Computed values

pseudobrookite-type Sc₂TiO₅, (001) slab, t_film = 20.0 Å by HSE03 → calculated band gap 4.69 eV
BaScTe₃ [C2/m, no. 12], (001) slab, t_film = 8.1 Å by PBEsol → calculated band gap 0.30 eV
MgCd₅Te₆ [Cm, no. 8] by HSE06 → calculated band gap 1.77 eV
Fr₂PtH₂ [I4/mmm, no. 139], (100) slab, t_film = 8.8 Å by MS-PBEl → calculated band gap 0.60 eV
ScCuB [Cmcm, no. 63], (100) slab, t_film = 3.4 Å by HSE06 → calculated band gap 0.00 eV
Zr₆PdSe₂ [P6̄2m, no. 189], (101̄0) slab, t_film = 12.9 Å by r2SCAN → calculated band gap 0.00 eV
BaGdO₂ [R3̄m, no. 166], (112̄0) slab, t_film = 3.5 Å by HSE06 → calculated band gap 0.00 eV
BaCoSi₂ [Pmmn, no. 59] by vdW-DF3-opt1 → calculated band gap 0.00 eV
Hf4SiC2 [Cmcm] by vdW-DF3-opt2 → calculated band gap 0.00 eV
In₃AsS₂ [Immm, no. 71] by HSE06 → calculated band gap 0.00 eV
InAl2P2As [I-4m2] by r2SCAN+D4 → calculated band gap 1.83 eV
CaRuIrSi2 [I-4m2], (100) surface, 4.1 Å film by HSE12s → calculated band gap 0.00 eV
SrLa2Sn2 [P4/mbm], (100) surface, 4.5 Å film by r2SCAN → calculated band gap 0.00 eV
Pd2Ga [P-1] by r2SCAN → calculated band gap 0.00 eV
InPS₂Se₂ [C2, no. 5], (100) slab, t_film = 8.8 Å by HSE06 → calculated band gap 2.51 eV
trirutile MgBi₂O₆, (001) slab, t_film = 19.6 Å by LAK → calculated band gap 0.59 eV; vs experiment: MgBi2O6 (P42/mnm): band gap 1.8 eV (approximate, n-type conducting)
Ti₃PdAl₂ [Cmmm, no. 65], (100) slab, t_film = 7.6 Å by HSE06 → calculated band gap 0.00 eV
Ru₄Rh [P3̄m1, no. 164], (101̄1) slab, t_film = 9.3 Å by PBEsol → calculated band gap 0.00 eV
Pt₇Au₂ [P3̄1m, no. 162], (0001) slab, t_film = 13.7 Å by WC → calculated band gap 0.00 eV
Sn₃Ge₂Si [I4̄m2, no. 119], (100) slab, d_slab = 6.5 Å, hydrogen termination by HSEsol → calculated band gap 1.72 eV
CrNi5 [P4/mmm], (110) surface, 6.9 Å film by optB86b-vdW (remark: doubtful) → calculated band gap 0.00 eV
Rb₂PdSSe [Imm2, no. 44], (100) slab, t_film = 7.4 Å by mBEEF → calculated band gap 0.70 eV
Rb₂NiSb₂ [Cmcm, no. 63], (100) slab, t_film = 7.3 Å by LDA → calculated band gap 0.45 eV
Al2PSb [I-42d] by HSE06 → calculated band gap 1.80 eV
AuCu₂Sn₄ [R3̄m, no. 166], (101̄1) slab, t_film = 11.2 Å by HSEsol → calculated band gap 0.00 eV
SbGaS₂Te [Cc, no. 9] by HSE06 → calculated band gap 1.63 eV
Ca₂PtAu [Amm2, no. 38], (010) slab, t_film = 7.8 Å by HSE06 → calculated band gap 0.00 eV
BaZrIr [P4/nmm], (100) surface, 11.7 Å film by LDA → calculated band gap 0.00 eV
Co₂Os₂Ga [Cm, no. 8] by PBEsol+SOC → calculated band gap 0.00 eV
Nd₂CuZn₄Ga₃ [P4̄m2, no. 115] by BEEF-vdW → calculated band gap 0.00 eV
In₂AlGa₃N₆ [Pm, no. 6] by HSE06 → calculated band gap 1.98 eV
La2PtGa [P21/m], (010) surface, 8.6 Å film by r2SCAN → calculated band gap 0.00 eV